Al2 Cu1 N4 P1 in Pnma, (210) slab by r²SCAN -> surface energy 1.75 J m-2
B2 Fe5 Si1 in I4/mcm, (211) slab by r²SCAN -> surface energy 2.46 J m-2
Ag1 Br4 F24 Na1 Nb4 in P1̄, (101) slab by r2SCAN+rVV10 (remark: perhaps lowered by a distortion) -> surface energy 0.33 J m-2
Be3 C2 Mg1 in P6₃mc, (0001) slab by r²SCAN (remark: may be polar) -> surface energy 0.87 J m-2
Hg2 O7 S2 in P2, (101) slab by r²SCAN -> surface energy 0.07 J m-2
B1 Os3 U1 in Pm3̄m, (100) slab by GGA-PBEsol -> surface energy 2.06 J m-2
Cs1 F13 Zr3 in P3̄m1, (101̄0) slab by r²SCAN -> surface energy 0.23 J m-2
O4 Si1 V2 in Fd3̄m, (310) slab by r2SCAN+U -> surface energy 1.99 J m-2
Cs1 I1 O3 in R3m, (112̄3) slab by r²SCAN -> surface energy 0.33 J m-2
Fe7CoRh6 in R-3, (11-20) surface by r²SCAN -> surface energy 2.35 J m-2
tetragonal ZrO₂, (201) slab by r²SCAN -> surface energy 1.34 J m-2; vs experimental value: ZrO2 (tetragonal, P42/nmc): mean surface energy = 0.9 J/m² (nanostructure, surface enthalpy, nanocrystalline samples, area from XRD crystallite size, oxide melt solution calorimetry)
B4 Ca1 O7 in Pmn2₁, (210) slab by r²SCAN -> surface energy 1.21 J m-2
Pd4 Sb4 Ti1 Y3 in P4̄3m, (100) slab by r²SCAN -> surface energy 1.04 J m-2
Fr3KPt2BiSb3 in Pmn21, (010) surface by r2SCAN+rVV10 -> surface energy 0.23 J m-2
Li5 Mg1 Sb1 Te2 in P3m1, (011̄2) slab by r2SCAN+rVV10 -> surface energy 0.48 J m-2
Cu1 Ru1 Zn2 in Fm3̄m, (111) slab by r²SCAN -> surface energy 1.86 J m-2
At4 Cs1 Rb2 Tl1 in R3̄m, (112̄0) slab by r2SCAN+rVV10 -> surface energy 0.22 J m-2
Ba6 Bi2 O11 in P1, (112) slab by r²SCAN -> surface energy 0.66 J m-2
austenitic Ni₂FeGa, (111) slab by r²SCAN -> surface energy 2.03 J m-2
chalcopyrite ZnGeSb₂, (211) slab by r2SCAN+rVV10 -> surface energy 0.73 J m-2
O1 V1 in Pmmn, (010) slab by r²SCAN -> surface energy 1.41 J m-2
O4 Si1 Zn2 in Fddd, (111) slab by r²SCAN -> surface energy 0.68 J m-2
H1 Hf1 O1 in P4̄m2, (106) slab by r²SCAN -> surface energy 1.22 J m-2
K1 Nb1 O6 Sr1 V1 in Fddd, (012) slab by r²SCAN -> surface energy 0.95 J m-2